Calculated properties

formula; symmetry; case; functional; remark; result
polar orthorhombic (Pca21) Hf0.5Zr0.5O2 with Sr on 3.12% of the cation sites and W on 3.12% of the cation sites; -; stress-free, one quasi-random Hf15Zr15SrWO64 cell; LDA; not checked against measurements; "lattice constant a 5.207 Å; lattice constant b 5.011 Å; lattice constant c 5.030 Å"
Si; -; substitutional Se next to substitutional Pt, in its lowest form at each charge; DD-r2SCAN; -; "relaxation volume (charge +2, Fermi level at the valence band top) 2.8 Å³; relaxation volume (charge +2, Fermi level at the conduction band bottom) -2.7 Å³; slope of the formation energy with tensile biaxial strain in the (001) plane (charge +2, Fermi level at the valence band top) -22 meV/%; slope of the formation energy with tensile strain under uniaxial stress along [110] (charge +2, Fermi level at the valence band top, minimum over orientations) -73 meV/%; slope of the formation energy with tensile strain under uniaxial stress along [110] (charge +2, Fermi level at the valence band top, maximum over orientations) 52 meV/%"
the aqueous cleavage of the Si-Si bond of Si(OH)-Si at a corner of a ten-atom cage cut from silicon and capped with H, as on a (111) face (a cluster model of silicon) by F⁻ with NH4⁺; -; 3 further explicit waters, etchant at 1 mol/L, its parts already together, associative path; PBE0-D3(BJ)/SMD//B3LYP-D4; "this method missed its lab check; no saddle was found, so a constrained structure stands in for it"; Gibbs energy of the second transition state relative to the separated reactants (Si-Si breaks, 25 °C) 66.8 kJ/mol
Ni interstitial in a-SiBCN with 8% H; -; charge -1, Fermi level at mid-gap, mean over cells' lowest sites; r2SCAN+rVV10 on r2SCAN geometries; "not checked against measurements; the glass is a bond-switching model; the guest binds to a flaw of the glass in some cells; the glass settled further in some cells"; "solution energy (against bulk Ni) 0.96 eV; solution energy (against a free Ni atom) -3.89 eV"
ordered ZnSe0.25S0.75; P-43m, No. 215; interstitial Ru atom, an ordered alloy; DD-RSH-CAM; "a lower state may be missing; less sure for a partly filled d or f shell; this method missed its lab check"; "transition level above valence band (+2/+1) 1.62 eV; transition level below conduction band (+2/+1) 2.09 eV; transition level above valence band (+1/0) 2.49 eV; transition level below conduction band (+1/0) 1.22 eV"
4H-SiC; -; Si-site Be next to Si-site Al, 4H polytype, charge 0, spin 1/2, on the hexagonal site of Si and the quasi-cubic site of Si, about Cs symmetry, nucleus: Be with 2 C at 1.74 to 1.80 Å, part of the defect, 2.08 Å from the atom with the most spin; HSE06; "the ground state is unsure; may be spin-contaminated"; net p spin on the atom (in its PAW sphere) 0.058 electrons
the aqueous cleavage of the Zr-O bond of Zr(OSiH3)2(OH)-OSiH3 (a cluster model of a silicate of Zr) by water; -; 3 further explicit waters, in pure water, hydrolysis; ωB97M-V/SMD//B3LYP-D4; "this method missed its lab check; includes the metal's uptake of water; the metal may hold too few waters; forms with a further bridge, which can be much lower, were left out"; "electronic energy of the reactant complex relative to the separated reactants -97.6 kJ/mol; electronic energy of the transition state relative to the separated reactants (Zr-O breaks) -46.0 kJ/mol; electronic energy of the product complex relative to the separated reactants -66.1 kJ/mol"
cluster of 6 Mg atoms on the bare ZrN(100) surface; -; lowest form found, unreacted with the surface; PBEsol; "the same calculation in r2SCAN+rVV10 missed its lab check; a larger cell may hold a lower, longer shape"; "binding energy per atom against isolated adatoms (positive if bound) 0.58 eV; energy to detach one atom as an isolated adatom 1.02 eV; energy per atom relative to the bulk metal 0.06 eV; binding energy per atom against free atoms (positive if bound) 1.65 eV; energy to split into adsorbed clusters of 4 and 2 atoms 1.19 eV; energy to split into adsorbed clusters of 3 and 3 atoms 1.59 eV"
fluorinated m-HfO2(-111) at a coverage of 18.3 F atoms nm⁻²; -; "C atom (bonded to 3 H and N; one of 8 alike) of intact adsorbed Hf(NMe2)4, coverage 0.76 per nm²"; HSE06 ΔSCF on r2SCAN+rVV10 geometries; "not checked against measurements; the surface is metastable, as it has a lower form; a bond of the surface opens"; core-level C 1s binding-energy shift (relative to C bonded to 3 H and N in gaseous Hf(NMe2)4, a mean over 8 such atoms) 1.46 eV
amorphous mixed oxide of indium, gallium and zinc in the atomic proportions 3:1:1; -; "Ga atom (with a share of the trapped electrons; neighbours O at 1.82, 1.87 and 1.94 Å; nearest metal In at 2.59 Å; 2.11 Å from the defect) at an O vacancy holding one H (charge -1; as H on metal; the missing O was bonded to 2 In, 1 Ga and 1 Zn; nearest metals Zn at 2.0 Å, Ga at 2.1 Å, In at 2.3 Å, In at 2.5 Å and In at 3.2 Å)"; HSE06 on r2SCAN geometries; "such values missed their lab check; a learned potential made the glass; it may ionize in a larger cell; metals trap two of the electrons, and in HSE06 such forms are almost never as stable as charge +1"; "quadrupole coupling C_Q of ⁷¹Ga 27.4 MHz; field-gradient asymmetry η 0.20"
the reaction Si2H6* → 2 SiH3* on Si-terminated IrSi(011) (axes b < a < c) precovered with 2.5 CH2CHCH2 per nm²; -; 1.57 nm² cell; r2SCAN+rVV10//rev-vdW-DF2; "the same calculation in rev-vdW-DF2 missed its lab check on clean surfaces' barriers; it may split as it lands; the path may rise further; only an estimate, as no saddle converged"; activation barrier from the adsorbed reactant 0.17 eV
interstitial F in amorphous In-Ga-Zn-O with an In:Ga:Zn atomic ratio of 4:1:1; -; mean over sites; DD-PBE0 + transition-state theory with r2SCAN prefactors; "a learned potential made the glass; not checked against measurements; a lower hop is often missed; one hop doesn't show how mobile it is"; "log10 of the lowest-barrier hop's rate per second (charge -1, F moves to another place, at 100 °C) -0.4; log10 of the lowest-barrier hop's rate per second (charge -1, F moves to another place, at 250 °C) 3.4; log10 of the lowest-barrier hop's rate per second (charge -1, F moves to another place, at 400 °C) 5.5"
amorphous InGaO_x (In/Ga = 2/1); -; "O atom (bonded to 3 In and 1 Ga; 2.91 Å from the defect) at interstitial H (charge -1; as a hydroxyl; nearest metals Ga at 2.4 Å, In at 2.6 Å, Ga at 2.8 Å, In at 3.0 Å and In at 3.1 Å)"; r²SCAN; "such values missed their lab check; a learned potential made the glass; metals trap two of the electrons, and in HSE06 such forms are almost never as stable as charge +1"; "quadrupole coupling C_Q of ¹⁷O 3.87 MHz; field-gradient asymmetry η 0.42"
Rh; Fm-3m, No. 225; cleavage along a (111) plane doped with Ag at Rh sites, 4.0 Ag per nm² or 1 per 4 primitive cells of the plane, neutral cell, cut between atomic planes 2.19 Å apart; r²SCAN; r2SCAN probably overstates the clean faces' magnetism; rigid separation energy (rigidly separated, far apart) 4.053 J/m²
SiH2Cl2 on Si-terminated tetragonal WSi2(112) in the presence of preadsorbed tungsten (18.5 × 10¹⁴ atoms/cm²); -; 1.24 nm² cell; r2SCAN+rVV10//rev-vdW-DF2; "the same calculation in rev-vdW-DF2 missed its lab check on clean surfaces; the surface itself rearranges; an adsorbed state may be short-lived; it may split as it lands; the layer is metastable; it binds differently on the clean surface"; change in adsorption energy from the clean surface (positive if weaker) -3.88 eV
amorphous In-Ga oxide (In:Ga = 1:2); -; "In atom (bonded to 6 O; to 5 O without the defect; 3.23 Å from the defect) at an O vacancy (charge +2; the missing O was bonded to 3 Ga; nearest metals Ga at 2.0 Å, Ga at 2.1 Å, Ga at 2.2 Å, In at 3.2 Å and Ga at 3.7 Å)"; LAK on r2SCAN geometries; "such values missed their lab check, which had only other elements; a learned potential made the glass; includes a lasting rearrangement of the glass; the sign means little, as η is near 1"; quadrupole coupling C_Q of ¹¹⁵In -300 MHz